HSE06 hybrid DFT predicts that the (010) face of HfIrAl2 (Cmcm) (thickness t = 9.6 Å) has a work function Φ of 3.5 eV. DFT (PBEsol) predicts that a film, in (10-10) orientation, of AuGa (approximately 10 Å thick, with In on the outermost Ga sites) has a work function Φ of 4.1 eV. r2SCAN+SOC predicts that the (100) face of Zn2In3 (P4/mbm) (thickness t = 10.8 Å) has a work function Φ of 4.2 eV. DFT (PBEsol) gives the (110) face of Ru3GeSi2 (P4/mmm) (thickness t = 6.2 Å) a work function Φ of 4.9 eV. HSE06 hybrid DFT gives the (0001) surface of Pt2AuAg3 (P-3m1) (21.2 Å film) a work function Φ of 4.8 eV. r2SCAN meta-GGA predicts that the (100) face of SrAu2ZnGa (I-4m2) (thickness t = 12.9 Å) has a work function Φ of 3.6 eV. HSE12s predicts that the (10-10) face of Ti3Ni3Ge2Si (P-62m) (thickness t = 21.3 Å) has a work function Φ of 3.6 eV. TASK gives the (100) face of YIr2P2 (P4/nmm) (thickness t = 6.1 Å) a work function Φ of 3.8 eV. HSE06 hybrid DFT gives the (11-20) surface of LaIrAl2 (R3m) (6.5 Å film) a work function Φ of 3.8 eV. mBEEF predicts that the (001) face of Rh2Cu5 (C2/c) (thickness t = 10.0 Å) has a work function Φ of 4.4 eV. DFT-LDA predicts that the (10-10) surface of NiRhF6 (R-3) (5.7 Å film) has a work function Φ of 8.1 eV. r2SCAN meta-GGA gives the (100) surface of HfTi4MoN6 (C2/m) (9.1 Å film) a work function Φ of 3.4 eV. rev-vdW-DF2 gives the (11-20) face of AuSb (R-3m) (thickness t = 8.2 Å) a work function Φ of 4.6 eV. N12 gives the (100) face of IrGa2O6 (Pnnm) (thickness t = 9.0 Å) a work function Φ of 6.9 eV. DFT-LDA predicts that the (0001) face of ScIr2Ga4 (R-3m) (thickness t = 6.9 Å) has a work function Φ of 4.5 eV. r2SCAN meta-GGA predicts that the (110) face of CaTi2Ir3 (P4/mmm) (thickness t = 8.6 Å) has a work function Φ of 4.0 eV. HSE06 hybrid DFT predicts that the (101) face of NbIr4Al5 (P4/mmm) (thickness t = 8.7 Å) has a work function Φ of 4.1 eV. DFT (PBEsol) gives a (110) film of Sc4PdIn3 (about 9 Å thick (on the ordered crystal's own axes), with Al for the outermost In) a work function Φ of 3.7 eV. r2SCAN meta-GGA gives the (11-20) face of SrCaAu2Zn2 (P-3m1) (thickness t = 11.3 Å) a work function Φ of 3.3 eV. WC gives the (001) face of Ca4PtAu (C2/c) (thickness t = 5.5 Å) a work function Φ of 1.9 eV. rVV10 gives the (010) face of PuNiC2 (Amm2) (thickness t = 6.8 Å) a work function Φ of 4.0 eV. r2SCAN+SOC predicts that the (10-11) face of AlB2-type HfB2 (P6/mmm) (thickness t = 10.6 Å) has a work function Φ of 4.3 eV. Experiment gives HfB2 (P6/mmm) a work function of 3.5 eV (thermionic emission). HSE06 hybrid DFT gives the (100) face of Ni3Ge (I4/mmm) (thickness t = 7.2 Å) a work function Φ of 4.7 eV. TASK predicts that the (110) face of CsCl-type ThSe (thickness t = 5.1 Å) has a work function Φ of 0.9 eV. r2SCAN meta-GGA gives the (110) face of FeZn (P4/mmm) (thickness t = 5.4 Å) a work function Φ of 4.4 eV. r2SCAN+SOC predicts that the (10-10) surface of Hf2AlN MAX phase (P63/mmc) (13.7 Å film) has a work function Φ of 3.9 eV. MS0 predicts that the (11-20) surface of Ag6Al (R-3) (11.3 Å film) has a work function Φ of 4.2 eV. PBEsol+SOC gives the (100) face of U2Ni2Sn (P4/mbm) (thickness t = 6.7 Å) a work function Φ of 3.6 eV. HISS+SOC predicts that a film, in (101) orientation, of Sc2O (approximately 12 Å thick, with Lu on the outermost Sc sites) has a work function Φ of 3.3 eV. r2SCAN meta-GGA predicts that the (001) face of CoPd2 (Immm) (thickness t = 12.1 Å) has a work function Φ of 4.4 eV. EV93 gives the (010) surface of LiAs (P21/c) (10.5 Å film) a work function Φ of 3.9 eV. DFT (PBEsol) gives the (110) face of Sc4AgZn (P4/mmm) (thickness t = 6.9 Å) a work function Φ of 3.3 eV.